LaLuTe3 (P4/mmm); r²SCAN+rVV10; theoretical density: 7.05 g/cm³; energy above the convex hull of competing phases: 136 meV per atom; cohesive energy Ec: 4.85 eV atom⁻¹; N(EF): 0.08 per eV per atom
Cu10In4Ga5AlS20 (I-4); HSE06, with r²SCAN's spin-orbit correction; calculated absorber band gap in the cell: 1.80 eV